DFT results

Q: What does r2SCAN+rVV10 give for a HfSe2-supported ZrSSe layer (Se-Zr-S bottom to top) under the AbC AbC → AbC BcA sliding transition (sites lettered from the bottom, anions in capitals, strained to a common lattice) (remark: not checked against measurements)?
A: The a-axis lattice constant is 3.741 angstrom, the biaxial lattice strain on HfSe2 is -0.20 %, the in-plane biaxial strain of the ZrSSe (Se-Zr-S, bottom to top) layer is 0.21 %, the absolute vacuum-level offset across a lone ZrSSe layer on this lattice is 0.076 V, the change in the electrostatic potential jump, upper minus lower vacuum is 19.8 mV and the switchable vertical polarization in 2D (half the absolute difference in areal dipole density between the two states) is 0.088 pC/m.

Q: What does DFT-r2SCAN give for Al on Zr's site next to N on O's site in HfZrO4 [Pc] (polar orthorhombic phase, Hf and Zr in alternate (001) planes, charge +1, at a 3-fold site of O, C1 symmetry, atom: the defect's Al, with 4 O and 1 N as neighbours)?
A: The Einstein frequency along the stiffest axis (all other atoms fixed) is 530 cm⁻¹, the single-atom vibrational frequency along the axis of intermediate stiffness with all other atoms frozen is 420 cm⁻¹ and the Einstein wavenumber along the softest principal axis (all other atoms fixed) is 303 cm⁻¹.

Q: What does r2SCAN+rVV10 give for the etch step *Al + *OH + HF(g) + HF(g) → *Al-F + HF(g) + H2O(g) (HF turning OH into H2O, with a second HF as the proton's relay) on hydroxylated α-Al2O3(0001), with 15.3 bridging OH per nm² (1.37 nm² cell) (remark: the saddle covers only a later part of the step)?
A: The aluminum-fluorine distance in the transition-state geometry, for the bond that forms is 1.93 angstrom, the fluorine-hydrogen distance in the transition-state geometry, for the bond that forms is 1.07 angstrom, the oxygen-hydrogen distance in the transition-state geometry, for the bond that forms is 0.99 angstrom, the F–H distance at the saddle point, shorter of two bonds broken by the reaction is 1.24 angstrom, the F–H distance at the saddle point, longer of two bonds broken by the reaction is 1.58 angstrom and the O–Al distance at the saddle point, shorter of two bonds broken by the reaction is 1.92 angstrom.

Q: What does DD-PBE0 on HSE06 geometries give for the (N_O + N_O) complex in quartz-type germanium(IV) oxide (charge -1, spin 1/2, about C1 symmetry, nucleus: O with 2 Ge at 1.72 to 1.79 Å, 5.78 Å from the atom with the most spin) (remark: this charge is never the stable one)?
A: The ¹⁷O A_iso is -5.63 MHz, the A_dip(¹⁷O) (A∥ = A_iso + 2A_dip) is -0.72 MHz, the ¹⁷O nuclear quadrupole coupling e²Qq/h is -8.03 MHz and the Voronoi spin population of the atom is 0.004 electrons.

Q: What does RPBE on rescaled r2SCAN geometries give for a free-standing 0.62 nm thick (110) film of cubic cobalt monosilicide [P2_13] (12 atomic layers, both faces Si-terminated and cut 0.58 Å above the next Co/Si layer, with 3.7 O atoms/nm² adsorbed in an ordered layer on the top face) (remark: functionals differ widely on its moments)?
A: The N(E_F) per atom of the conductor is 0.704 states/(eV atom).

Task: estimate the r2SCAN-D4//ωB97X-D3(BJ) result for gaseous Hf(NMe2)3(OSiH3) (name: tris(dimethylamido)(siloxo)hafnium) (remark: not checked against measurements; the ion is at best metastable).
Answer: EA_ad -0.45 eV and vertical detachment energy (VDE) of the anion 0.89 eV

Q: What does r2SCAN on r2SCAN+rVV10 geometries give for an I atom (in I3Sn; bonded to Sn) of the adsorbed product of the step O-H* + SnI4 → O-SnI3* + HI on hydroxylated wurtzite ZnO(0001), with 5.6 bridging OH per nm² (coverage 0.92 per nm²) (remark: the slab has an unscreened polarization field; the product may have lower forms; less sure, as electrons probably drifted into a level that the hole pulls down)?
A: The Q_Bader of I (final state, incl. core-hole charge) is 0.21 e and the core-hole-induced increase in the adsorbate's Bader electron count (overestimates CT) is 0.38.

Task: estimate the DD-PBE0 on HSE06 geometries result for the (Fe_Ga + Zr_Ga) complex in beta-gallium sesquioxide (charge +1, spin 5/2, on the Ga site with 6 O at a mean 2.00 Å and the Ga site with 6 O at a mean 2.00 Å, about C1 symmetry, nucleus: Zr with 6 O at 2.01 to 2.17 Å, part of the defect, 3.13 Å from the atom with the most spin) (remark: hardly checked against measurements for such a metal; the isotropic part is numerically unsure by about 3 MHz; the isotropic part lacks core polarization).
Answer: isotropic ⁹¹Zr HFCC -1.18 MHz

Q: What does DD-PBE0 give for F on O's site in amorphous In-Ga oxide (In:Ga = 1:2) (at an O site originally bonded to Ga at 1.87 Å, Ga at 1.88 Å, Ga at 2.04 Å, Fermi level at the conduction band minimum, against ½F2 and ½O2) (remark: a learned potential made the glass; not checked against measurements; one site in one model; includes a lasting rearrangement of the glass)?
A: The charged-state formation energy (q = +1) is 0.24 eV.

Q: What does HISS give for a regular As-As bond with added H and OH near the interface of Al2O3 on As-terminated In0.5Ga0.5As(001) (1.2 Å into the In0.5Ga0.5As from interface 1, the upper As-terminated (001) face of In0.5Ga0.5As against Al2O3) (remark: one site in one model; a lower structure may be missing; includes a wider rearrangement of the stack; not checked against measurements)?
A: The binding energy (positive if bound) relative to a free H atom and a free OH radical (charge 0 before and after) is 6.71 eV, the binding energy (positive if bound) relative to a free H atom and a free OH radical (Fermi level at the VBM of In0.5Ga0.5As) is 6.65 eV, the binding energy (positive if bound) relative to a free H atom and a free OH radical (Fermi level at mid-gap of In0.5Ga0.5As) is 6.71 eV and the binding energy (positive if bound) relative to a free H atom and a free OH radical (Fermi level at the CBM of In0.5Ga0.5As) is 6.71 eV.

Task: estimate the DFT-r2SCAN result for anatase TiO2 (I41/amd) with Ta on 1.56% of the Ti sites (4.6×10²⁰ cm⁻³) (periodic array of neutral dopants, at the undoped r2SCAN lattice, no spin-orbit coupling) (remark: not checked against measurements).
Answer: ratio of free-electron concentration to dopant concentration 1

Task: estimate the PBEsol ΔSCF on r2SCAN+rVV10 geometries result for a surface O atom (bonded to 5 La; 3.3 Å below the adsorbate-free surface's top heavy atom) beside reacted F2 (split into 2 × F (on La)) on hydroxylated (0001) surface of hexagonal La2O3 with 10.0 OH groups per nm² (coverage 0.83 per nm²) (remark: its lab check passed, but had no case like this; one of several forms of this termination; the surface is metastable, as it has a lower form; other products may be lower; a little less sure, as it converged slowly).
Answer: O 1s binding energy (referenced to the vacuum level of the adsorbate-free surface, calibrated to one measured line) 532.09 eV

Q: What does rev-vdW-DF2//r2SCAN+rVV10 give for the reaction Si-H* + Al(acac)3 → Si-Al(acac)2* + Hacac (ligand exchange on a hydrogen-ended surface) on Si(100)-(2×1), with one H on each dimer atom (1.18 nm² cell) (remark: not checked against measurements; crowded by its periodic images; includes a rearrangement after desorption)?
A: The maximum rise in energy from any state to a later one on the full reaction and desorption profile is 2.26 eV.

Task: estimate the HISS result for O interstitial near the interfaces of HfO2 on SiO2 on Si(110) (1.1 Å into the amorphous HfO2 from interface 3, the second interface of SiO2 with HfO2, bonded to 3 Hf + 1 O at charge 0, bonded to 2 Hf at charge -2) (remark: one site in one model; one charge is only metastable; its depth differs with its charge; the same calculation in HSE06 missed its lab check).
Answer: thermodynamic transition level ε(0/-2) relative to the Si valence band maximum -0.44 eV and thermodynamic transition level ε(-1/-2) relative to the Si valence band maximum -0.55 eV

Q: What does transition-state theory on rev-vdW-DF2//r2SCAN+rVV10 give for the etch step (*Ge)(*GeH)Ge(OH)2 + H2O(g) → (*Ge)Ge(OH)3 + *GeH2 (H2O breaking the Ge-Ge chain bond; once the site has reacted with 1 H2O) on (110) surface of germanium with every outermost atom terminated by a single hydrogen atom (1.36 nm² cell) (remark: r2SCAN+rVV10 missed its lab check on barriers)?
A: The log10 of the reaction rate per free site in s⁻¹ from the gas phase at 1 Torr and 25 °C is -16.4, the log10 of the reaction rate per free site in s⁻¹ from the gas phase at 1 Torr and 250 °C is -8.4, the log10 of the reaction rate per free site in s⁻¹ from the gas phase at 1 Torr and 600 °C is -4.1, the log base 10 of the per-second reaction rate constant of the adsorbed species at 25 °C is -12.7, the log base 10 of the per-second reaction rate constant of the adsorbed species at 250 °C is -2.0 and the log base 10 of the per-second reaction rate constant of the adsorbed species at 600 °C is 3.7.

Task: estimate the RPBE on r2SCAN geometries result for vacancy-mediated migration of potassium in tetragonal titanium trialuminide [I4/mmm] (on Al's site, paired with a vacancy of Al, rich limits set by the pure elements or spontaneous vacancies, ignoring other compounds) (remark: the same calculation in r2SCAN missed its lab check; diffusion in real samples may be far faster).
Answer: activation energy of diffusion with equilibrium vacancies, Ti-rich 2.51 eV and activation energy of diffusion with equilibrium vacancies, Al-rich 3.03 eV